Computed values

crystal  space group  case  experimental value  theory  result
Ti3S4F  No. 1  -  -  r2SCAN+rVV10  volumetric mass density 3.56 g/cm^3; ΔE vs. competing phases 54 meV per atom; crystal binding energy relative to isolated atoms 5.44 eV atom⁻¹; DOS(EF) 0.49 per eV per atom
ZrRuF8  No. 12  -  -  r2SCAN+rVV10  volumetric mass density 4.39 g/cm^3; ΔE vs. competing phases 60 meV per atom; crystal binding energy relative to isolated atoms 4.93 eV atom⁻¹
Y3Ni6N  No. 11  -  -  DFT (r2SCAN)  volumetric mass density 6.83 g/cm^3; ΔE vs. competing phases 258 meV per atom; crystal binding energy relative to isolated atoms 4.92 eV atom⁻¹; DOS(EF) 0.53 per eV per atom
Mn2Ni3Si3  No. 55  -  -  DFT (r2SCAN)  volumetric mass density 6.76 g/cm^3; ΔE vs. competing phases 169 meV per atom; crystal binding energy relative to isolated atoms 4.65 eV atom⁻¹; DOS(EF) 0.44 per eV per atom
In5AsP4  No. 115  -  -  r2SCAN+rVV10  volumetric mass density 4.94 g/cm^3; ΔE vs. competing phases 2 meV per atom; crystal binding energy relative to isolated atoms 3.40 eV atom⁻¹
Er2MoO5  No. 12  -  -  DFT (r2SCAN)  volumetric mass density 8.25 g/cm^3; ΔE vs. competing phases 11 meV per atom
AcSbS3  No. 19  -  -  r2SCAN+rVV10  volumetric mass density 5.57 g/cm^3; ΔE vs. competing phases 11 meV per atom; crystal binding energy relative to isolated atoms 4.60 eV atom⁻¹
Y2CuHfO6  C2/c  -  -  DFT (r2SCAN)  volumetric mass density 6.93 g/cm^3; crystal binding energy relative to isolated atoms 6.75 eV atom⁻¹
Cs3Sb2Br6Cl3  No. 164  -  -  r2SCAN+rVV10  volumetric mass density 4.19 g/cm^3; ΔE vs. competing phases -3 meV per atom; crystal binding energy relative to isolated atoms 2.96 eV atom⁻¹
In2S3  P3m1  no spin  In2S3 (I41/amd): cohesive energy = 3.45 eV per atom (heats of formation); In2S3 (β, I41/amd): density = 4.61 g/cm³  r2SCAN+rVV10  volumetric mass density 4.46 g/cm^3; crystal binding energy relative to isolated atoms 3.64 eV atom⁻¹
TeSeO  P21  -  -  r2SCAN+rVV10  volumetric mass density 5.54 g/cm^3; ΔE vs. competing phases 25 meV per atom; crystal binding energy relative to isolated atoms 3.23 eV atom⁻¹
Nb5ZnGa3  No. 193  spin-unpolarized  -  r2SCAN+rVV10  volumetric mass density 8.37 g/cm^3; crystal binding energy relative to isolated atoms 5.33 eV atom⁻¹; DOS(EF) 0.484 per eV per atom